{"compound": "ZrNbTe4", "space_group": "P-3m1", "system": "neutral H interstitial, 24-atom cell", "method": "r2SCAN+D3(BJ)", "displacement d_max of the most displaced host atom [angstrom]": 0.556}
{"compound": "AuGa₄Ge₃Sr₂", "space_group": "No. 115", "system": "neutral Xe at an interstitial site (Xeᵢ), 40-atom cell", "method": "r²SCAN", "displacement d_max of the most displaced host atom [angstrom]": 1.468}
{"compound": "Mg₅NiPt₆", "space_group": "No. 71", "system": "neutral B at an interstitial site (Bᵢ), 36-atom cell", "method": "r²SCAN", "displacement d_max of the most displaced host atom [angstrom]": 0.345}
{"compound": "Cd6SSe2Te3", "space_group": "Pmm2", "system": "neutral Te interstitial, 24-atom cell", "method": "HSE", "displacement d_max of the most displaced host atom [angstrom]": 1.401}